DFT results

formula	space group	case	functional	remark	result
Ir(CH2CHCH2)3 adsorbed on Ir(111) precovered with 3.1 CH2CHCH2 per nm²	-	1.61 nm² cell	RPBE//rev-vdW-DF2	the same calculation in rev-vdW-DF2 missed its lab check on clean surfaces	E_ads (negative if bound) 1.82 eV; ΔΔE_ads vs. clean surface (positive = weaker binding) 1.65 eV
N dangling bond backed by two Si and one Ga, with the N replaced by O, near the Si3N4/polar Al0.25Ga0.75N interfaces	-	a-Si3N4, 1.4 Å from interface 1 on metal-polar Al0.25Ga0.75N(0001)	HSE06	one site in one model; its depth differs with its charge	spin-only total magnetic moment of the supercell, charge state -2 0.00 Bohr magnetons; nearest-neighbor distance of the O atom, to Si, charge state -2 1.595 Å; partial charge of the oxygen atom from intrinsic atomic orbitals, charge state -2 -0.89 e
diamond cubic silicon	Fd-3m	Pt substitutional paired with a Zn substitutional, ground-state configuration in each charge state	HSE06	-	trace of the relaxation volume tensor for q = -1, EF at the VBM 0.7 Å^3; relaxation volume in charge state -1 with the Fermi level at the conduction band minimum 3.6 Å^3; lowest (most negative or least positive) strain derivative of the formation energy among defect orientations, (001) biaxial tension, charge state -1, Fermi level at the valence band maximum -41 meV/%; upper bound over defect orientations of the formation energy change per unit tensile biaxial strain in the (001) plane, charge -1, Fermi level at VBM 12 meV/%; strain derivative of the defect formation energy for uniaxial stress along [110] (tensile strain positive), charge state -1, EF at the VBM, minimum over defect orientations -77 meV/%; upper limit over orientations of the formation energy vs. tensile strain slope, uniaxial stress along [110], charge -1, Fermi energy at the valence band edge 39 meV/%
oxygen-deficient tetragonal Hf0.5Zr0.5O2 (P42/nmc), 3.12% of O sites vacant with no charge compensation	-	lattice-matched to the polar phase's (001) plane under -2% biaxial strain, own minimum-energy orientation, cation disorder from a single Hf16Zr16O62 SQS	GGA-PBEsol	not checked against measurements	calculated band gap (counting any defect levels) 1.0 eV
ruthenium	P63/mmc	foreign Co atom on the (0001) crystal face, Co terrace adatom in the fcc position, close-packed type A step with a fourfold microfacet, unreconstructed (01-19) vicinal slab, step types alternating between A and B, terraces of mean width 10.5 Å, 8.1 Å of step length per Co atom	GGA-PBEsol	not checked against measurements; on a coarse k-mesh	energy relative to the most stable adatom site on the terrace 0.26 eV
GaN(0001) with NH2 (θ = 0.75) and NH3 (θ = 0.25) coadsorbed on separate surface Ga atoms	-	etch step *Ga + *NH2 + HCl(g) + H2O(g) → *Ga-Cl + H2O(g) + NH3(g) (HCl turning NH2 into NH3, with H2O as the proton's relay), surface unit cell of 1.05 nm²	r²SCAN+rVV10	the polar slab has an unscreened field	ΔZPE of co-adsorption of both reactants, pre-reaction 0.14 eV; zero-point vibrational energy correction to the overall reaction energy, separated reactants to separated products 0.08 eV
zinc-blende AlAs	F-43m	interstitial S, in the lowest form on its migration path	HSE06	not checked against measurements	algebraically smallest eigenvalue of Pij, the elastic dipole tensor, in the 0 charge state (positive if the crystal expands) 3.4 eV; second-largest principal component of the elastic dipole tensor for charge state 0 (positive if the defect expands the lattice) 7.1 eV; highest principal component of the elastic dipole tensor, P_max (charge state 0, positive for expansion of the host) 18.2 eV
clean TiN(100) surface	-	N atom (in C6H18N3Zr; bonded to 2 C and Zr) of the adsorbed product of the step Zr(NMe2)4 → Zr(NMe2)3* + NMe2*, surface concentration Γ = 0.86 nm⁻²	RPBE ΔSCF on r²SCAN+rVV10 geometries	not checked against measurements; the program warned about the relaxation's electronic state; the product may have lower forms; the hole is probably overscreened in this small cell	N 1s binding energy plus the adsorbate-free surface's work function, minus the 1s binding energy of N bonded to 2 C and Zr in gas-phase Zr(NMe2)4 -1.24 eV
amorphous InGaZnO_x (In/Ga/Zn molar ratio 1/1/2)	-	O atom (bonded to 1 In and 2 Zn; 2.64 Å from the defect) at interstitial H (charge -1; as H on metal; nearest metals Ga at 1.7 Å, In at 1.9 Å, Zn at 2.8 Å, Zn at 2.9 Å and Zn at 3.2 Å)	LAK on r²SCAN geometries	such values missed their lab check; a learned potential made the glass; usually not the lowest form at this charge	¹⁷O C_Q 3.71 MHz
pristine monoclinic HfO2(-111)	-	F atom (in C4F5; bonded to C; F-C 1.30 Å; one of 2 alike) of reacted hexafluorobutadiene (split into C4F5 (on Hf and O) and F (on Hf)), surface concentration Γ = 0.76 nm⁻²	PBEsol ΔSCF on r²SCAN+rVV10 geometries	not checked against measurements; other products may be lower	F 1s core-electron binding-energy shift relative to molecular C4F6 in the gas phase, F bound to C at 1.31 Å -1.12 eV
otherwise clean InAs(110) surface	-	reaction C2H5* → H* + C2H4(g) (β-hydride elimination; the group's β H atom goes to a surface As atom that is three or more bonds from its site) at two bonded surface atoms (In-C2H5 and bare As), surface cell area 1.57 nm²	r²SCAN+rVV10	not checked against measurements	activation energy from the start of the reaction path 1.34 eV; activation energy of the reverse reaction starting from the adsorbed products 0.82 eV
pristine (110) facet of Ta	-	ordered monolayer of the amine C12H27N (R-NH2 → RNH2*, R = dodecyl), areal density 5.21 nm⁻², 2-molecule supercell	rev-vdW-DF2	not checked against measurements	energy change per molecule on reaction of the gas with the uncoated surface (negative if energy is released) -1.84 eV; energy change per unit area on reaction of the gas with the uncoated surface (negative if energy is released) -9.6 eV/nm²; work function Φ of the uncoated substrate 5.02 eV